Simulation summary

Calculations on MoSe₂ (2H polytype, P63/mmc) containing 6.7×10²⁰ Br atoms per cm³ on 2.08% of its Se lattice sites (bulk layered crystal, periodic array of neutral dopants, at the undoped r2SCAN+rVV10 lattice, no spin-orbit coupling) with r²SCAN on r²SCAN+rVV10 geometries (remark: the same calculation in HSE06 missed its lab check) yield a theoretical change in the band gap (undoped host with as many electrons in jellium) of -0.002 eV. With ωB97X-D3(BJ), we obtain for the gas-phase ligand exchange Sc(Me-amd)Cp2 + AlH3 → ScH(Me-amd)Cp + AlH2Cp (Me-amd: N,N'-dimethylacetamidinate) a Sc-H distance (new bond in the first product) of 1.84 Å, a Sc-H Mayer bond order (new bond in the first product) of 0.94, a Hirshfeld charge on the Sc in the first product of 0.44 e, a Al-C distance (new bond in the second product) of 2.23 Å, a Al-C Mayer bond order (new bond in the second product) of 1.88 and a Hirshfeld charge on the Al in the second product of 0.40 e. With DD-r²SCAN, we obtain for a lithium–magnesium defect pair (Li_Ga–Mg_Ga) in wurtzite gallium nitride [P6₃mc, no. 186] (in its lowest form at each charge) (remark: the pair may not be bound; not checked against measurements) a lowest principal value of the elastic dipole (positive if it expands the crystal) (charge -2, Fermi level at the valence band top) of 6.1 eV, a middle principal value of the elastic dipole (positive if it expands the crystal) (charge -2, Fermi level at the valence band top) of 7.5 eV and a highest principal value of the elastic dipole (positive if it expands the crystal) (charge -2, Fermi level at the valence band top) of 8.4 eV. Calculations on diffusion of the Ti self-interstitial in bulk rock-salt TiN with DFT-r2SCAN (remark: not checked against measurements) yield a migration barrier of 0.16 eV. Calculations on a gain peak (mostly the O-H stretch of OH bonded to three Y) in the infrared difference spectrum (after less before, reacting groups only, field normal to the surface, 20 cm-1 line width) of the step O-H* + MoO2Cl2 → O-MoO2Cl* + HCl on hydroxylated bixbyite-type Y₂O₃(111) (3.1 bridging OH nm⁻²) (1.9 nm² cell) with r²SCAN+rVV10 (remark: such values missed their lab check in r2SCAN+rVV10; the product may have lower forms) yield a harmonic wavenumber of 3823 cm-1. Calculations on an extra W atom in OSG (SiCOH) with a methyl group on every Si (charge 0, mean over cells) with HSE06 on r²SCAN geometries (remark: not checked against measurements; the glass is a bond-switching model; a saddle is unconfirmed; a lower path may be missing; an electronic state is unsure) yield a barrier to migrate 10 Å from its lowest site of 4.61 eV. Calculations on an added N atom (bonded to 3 Si at 1.77 to 2.02 Å; 0.3 Å into the amorphous SiO2 from the interface at the Si face (0001) of 4H-SiC) at a C dangling bond (backed by three Si, a C adatom over a second-layer C) with N in place of the C (charge 0; 0.3 Å into the amorphous SiO2 from the interface at the Si face (0001) of 4H-SiC) in a stack of SiO₂ on the {0001} faces of 4H-SiC with HSE06 ΔSCF (remark: atoms' shifts narrowly missed their lab check; one small model of the interface; atoms move off their sites) yield a core-level N 1s binding energy (from the valence band maximum of 4H-SiC, calibrated to one measured line) of 394.30 eV. With PBEsol on r²SCAN+rVV10 geometries, we obtain for perovskite-phase SrTiO₃ with Na occupying 4 of the Sr sites and Nb occupying 4 of the Ti sites in 8 formula units (one quasi-random cell, stress-free, space group P1, pseudocubic axes a ≤ b ≤ c) (remark: not checked against measurements) a mean Born effective charge of O along a of -3.14 e, a mean Born effective charge of O along b of -3.05 e and a mean Born effective charge of O along c of -2.88 e. Calculations on P at a vacancy trap on the Zr sublattice of cubic ZrN (zirconium nitride) [Fm3̄m, no. 225] with DFT-r2SCAN (remark: not checked against measurements) yield a log10 of the vacancies per host atom needed to trap half of the P (100 °C) of -35.6, a log10 of the vacancies per host atom needed to trap half of the P (400 °C) of -20.0 and a log10 of the vacancies per host atom needed to trap half of the P (800 °C) of -12.8. Calculations on B on Al's site next to Li on Al's site in wurtzite AlN [P63mc] (charge -1, C1 symmetry, atom: the defect's Li, with 4 N as neighbours) with DFT-r2SCAN (remark: further local modes may be missing) yield an on-site force constant (stiffest axis, with all other atoms held) of 7.76 eV/Å², an on-site force constant (middle axis, with all other atoms held) of 6.70 eV/Å² and an on-site force constant (softest axis, with all other atoms held) of 3.33 eV/Å². With CCSD(T)//ωB97X-D3(BJ), we obtain for the gas-phase dissociative electron attachment e⁻ + MnCp2 → MnCp⁻ + Cp (remark: not checked against measurements; some of this molecule's thresholds have a large triples correction; a ground state's spin is unsure) a thermochemical threshold energy at 0 K of 2.40 eV. Calculations on a Mn adatom on Ni(100) with RPBE yield a distance to the nearest Ni atom (at its lowest site) of 2.47 Å, a height above the clean surface's outermost atom (at its lowest site) of 1.72 Å, a Bader charge (at its lowest site) of 0.49 e and a magnitude of its Hirshfeld spin moment (at its lowest site) of 4.24 μB. With DFT-HSE06, we obtain for gallium-site gold (Au_Ga) in cubic gallium arsenide (in its lowest form at each charge) an isotropic principal value of the elastic dipole (positive if it expands the crystal) (charge -2, Fermi level at the valence band top) of 2.8 eV. With DFT-r2SCAN, we obtain for Co_Si at the (211) twin boundary in C11b MoSi₂ (most stable site, one solute atom per 0.85 nm²) a shortest Co-Si distance from the solute of 2.18 Å, a shortest Co-Mo distance from the solute of 2.58 Å, a Bader charge of the Co solute of -1.04 e, a Hirshfeld magnetic moment of the Co solute of 0.00 μB and a Voronoi volume of the Co solute of 12.4 Å³. Calculations on an additional Y atom in porous low-k organosilicate (SiCOH) containing two CH3 groups for every three Si (charge +1, Fermi level at mid-gap, mean over cells' lowest sites) with HSE06 on r²SCAN geometries (remark: not checked against measurements; the glass is a bond-switching model) yield a solution energy (against a free Y atom) of -5.26 eV. With rev-vdW-DF2, we obtain for C₂H₅ adsorbates on θ-CuAl₂(101) with Al/Cu termination (1.41 nm² cell) a work function (0.7 per nm²) of 4.48 eV, a mean Bader charge per adsorbate (0.7 per nm²) of -0.66 e, a work function (2.1 per nm²) of 4.22 eV, a mean Bader charge per adsorbate (2.1 per nm²) of -0.67 e, a work function (3.6 per nm²) of 4.08 eV and a mean Bader charge per adsorbate (3.6 per nm²) of -0.67 e. With ωB97X-D3(BJ), we obtain for the oxidative addition reaction Pt(CH₂CHCH₂)₂ + SiHCl₃ → PtH(CH₂CHCH₂)₂(SiCl₃) in the gas phase an activation entropy at 298 K and 1 bar (from separated reactants, singlet path) of -172.8 J/(mol K) and a zero-point contribution to the activation enthalpy (from separated reactants, singlet path) of 1.8 kJ/mol. With HSE06 on r²SCAN geometries, we obtain for an O atom (neighbours Zn at 1.90 Å (which has 3 O), Zn at 1.95 Å (4 O), Zn at 1.98 Å (4 O), Zn at 2.09 Å (4 O); 2.61 Å from the defect) at an O vacancy (charge +2; the missing O was bonded to 2 In and 2 Zn; nearest metals Zn at 2.1 Å, In at 2.2 Å, In at 2.6 Å, Zn at 2.8 Å and Zn at 3.1 Å) in amorphous indium gallium zinc oxide with an atomic ratio of In:Ga:Zn = 5:1:6 (remark: such values missed their lab check; a learned potential made the glass) a quadrupole coupling C_Q of ¹⁷O of -2.27 MHz and a field-gradient asymmetry η of 0.05. With DFT-HSE06, we obtain for a silicon–titanium defect pair (Si_N–Ti_Si) in β-silicon nitride [P6₃/m, no. 176] (charge +2, spin 3/2, on the N site with 3 Si at a mean 1.74 Å, about Cs symmetry, nucleus: Si with 4 N at 1.73 to 1.74 Å, 4.85 Å from the atom with the most spin, mean of 2 alike) (remark: the ground state is unsure; the isotropic part lacks core polarization) a principal ²⁹Si hyperfine value (smallest in size) of -5.08 MHz, a principal ²⁹Si hyperfine value (middle in size) of -5.22 MHz and a principal ²⁹Si hyperfine value (largest in size) of -6.69 MHz. With PBEsol on rescaled r²SCAN geometries, we obtain for O trapped at a vacancy of Si in TaSi2 [P6222] (O next to 1 Si) (remark: not checked against measurements) a binding energy of interstitial O to the vacancy (positive if they attract, without zero-point energy) of 1.73 eV and a binding energy of interstitial O to the vacancy (positive if they attract, with zero-point energy from r2SCAN) of 1.73 eV. Calculations on an O atom (bonded to 1 In and 2 Zn; 2.95 Å from the defect) at an O vacancy holding one H (charge +1; as H on metal; the missing O was bonded to 1 In and 3 Zn; nearest metals Zn at 2.0 Å, Zn at 2.1 Å, In at 2.4 Å, Zn at 2.8 Å and Zn at 3.4 Å) in a-In-Zn-O (cation ratio In:Zn = 1:3) with LAK on r²SCAN geometries (remark: such values missed their lab check; a learned potential made the glass; the sign means little, as η is near 1) yield a quadrupole coupling C_Q of ¹⁷O of -3.43 MHz. Calculations on NO adsorbed on (111)-oriented rhodium after prior adsorption of 1.9 C₅H₅ groups per nm² (1.57 nm² cell) with optB88-vdW//rev-vdW-DF2 (remark: the same calculation in rev-vdW-DF2 missed its lab check on clean surfaces) yield an adsorption energy (negative if bound) of -2.73 eV. Calculations on the etch step (*Si)(*SiH)SiF2 + HF(g) + HF(g) → (*Si)SiF3 + *SiH2 + HF(g) (HF breaking the Si-Si chain bond, with a second HF as the proton's relay; once the site has reacted with 1 HF) on Si(110), with one H on each top Si atom (1.25 nm² cell) with r²SCAN+rVV10 (remark: not checked against measurements; other bonds change too) yield a reaction energy (from the separated reactants to the separated products) of -0.77 eV, a reaction energy (from the separated reactants to the adsorbed products, before desorption) of -1.10 eV and a desorption energy of the gaseous product of 0.32 eV. Calculations on a self-supporting film (orientation (100), thickness 0.72 nm) of tetragonal Ta₂Si (ditantalum silicide) [I4/mcm, no. 140] (7 atomic layers, both faces Si-terminated, 300 K, current along [010]) with PBEsol + non-self-consistent spin-orbit coupling on rescaled r²SCAN geometries (remark: not checked against measurements) yield a ballistic conductance per width (Fermi level shifted by -0.2 eV) of 3.38 G₀/nm, a ballistic conductance per width (Fermi level shifted by -0.1 eV) of 3.95 G₀/nm, a ballistic conductance per width (Fermi level shifted by +0.1 eV) of 3.44 G₀/nm and a ballistic conductance per width (Fermi level shifted by +0.2 eV) of 2.86 G₀/nm. With DFT-r2SCAN, we obtain for a Zn atom (bonded to 4 O at 1.94 to 1.98 Å) in amorphous indium gallium zinc oxide with an atomic ratio of In:Ga:Zn = 1:1:2 (defect-free, quenched sample 7) (remark: such values missed their lab check; a learned potential made the glass) a quadrupole coupling C_Q of ⁶⁷Zn of 7.0 MHz and a field-gradient asymmetry η of 0.42. Calculations on a surface O atom (bonded to 2 Al, and to Sb of the adsorbate; accepting an H bond from O; level with the adsorbate-free surface's top heavy atom) beside the adsorbed product of the step O-H* + Sb(OEt)3 → O-Sb(OEt)2* + EtOH on hydroxylated α-Al2O3(0001), with 15.3 bridging OH per nm² (coverage 0.73 per nm²) with r²SCAN ΔSCF on r²SCAN+rVV10 geometries (remark: its lab check passed, but had no case like this; the product may have lower forms) yield an initial-state part of the O 1s shift (relative to the substrate's own line) of 0.39 eV. Calculations on the reaction Ga* + 3 F* + 2 H2(g) → Ga vacancy + GaH2F(g) + 2 HF(g) at a top Ga atom (originally bonded to 5 F) on (011̄2) GaF₃ at the fivefold site (2.01 nm² cell) with ωB97M-V//r²SCAN+rVV10 (remark: r2SCAN+rVV10 missed its lab check on which materials etch) yield an overall reaction energy per atom removed of 5.40 eV. With ωB97M-V//r²SCAN+rVV10, we obtain for the ligand transfer F* + AlCl(CH3)2 → CH3* + AlFCl(CH3), which hands CH3 to a top In atom (originally bonded to 3 O and 3 F; already with 2 CH3 in place of as many F; already 2.7 Å from its original site) on fluorinated bixbyite In₂O₃(111) with 3.4 F/nm² (1.78 nm² cell) (remark: r2SCAN+rVV10 missed its lab check on barriers; other bonds change too; the barrier may be largely the molecule's release from another site; the reagent may bind far more strongly at the surface's O) an overall barrier (largest rise from any state to a later one, desorption included) of 2.38 eV. With ωB97M-V/SMD//B3LYP-D4 with no outer waters, we obtain for the aqueous conversion of [Hf(C2H3NO2)(OH)4]²⁻ (distorted octahedral, singlet, ligand bound by 1 O on N and 1 carbonyl O) to [Hf(C2H4NO2)(OH)5]²⁻ (pentagonal bipyramidal, singlet, ligand bound by 1 O on N and 1 carbonyl O, protonated at amide N) (balanced by liquid water; ligand, in any protonation state: acetohydroxamate) (remark: not checked against measurements) a standard Gibbs energy change at 25 °C of 15.0 kJ/mol. With PBEsol on r²SCAN geometries, we obtain for silicon-site scandium (Sc_Si) in hexagonal Ti₃SiC₂ (titanium silicon carbide) [P6₃/mmc, no. 194] (remark: not checked against measurements) a solution energy (against bulk Sc and bulk Si) of 1.65 eV. With DFT-r2SCAN, we obtain for one impact of a neutral 25 eV Ar atom on fluorinated m-HfO₂(1̄11) holding 18.3 F/nm², after 2.3/nm² exchanges of O for 2 F (incident along the normal, on a line that passes 1.32 Å from F 1.0 Å above the top and 0.56 Å from Hf 0.5 Å below the top, slab at 0 K) (remark: not checked against measurements; one trajectory, not a mean; too near zero to tell its sign) a lasting energy change (of the relaxed slab and whatever left it, at rest, over the untouched slab and the free projectile) of 0.11 eV. With HSE06 ΔSCF on r²SCAN geometries, we obtain for an O atom (of a hydroxyl; neighbours In at 2.14 Å (which has 5 O), In at 2.17 Å (6 O); H at 0.966 Å; 0.97 Å from the defect) at interstitial H (charge +1; as a hydroxyl; nearest metals In at 2.8 Å, Zn at 2.8 Å, In at 2.9 Å, Ga at 3.4 Å and In at 3.7 Å) in amorphous indium gallium zinc oxide with an atomic ratio of In:Ga:Zn = 10:1:1 (remark: a learned potential made the glass; includes a lasting rearrangement of the glass; without the cell's charged background, about 0.2 eV higher per unit of positive charge) a core-level O 1s binding-energy shift (relative to its element's mean in the defect-free film) of 1.38 eV.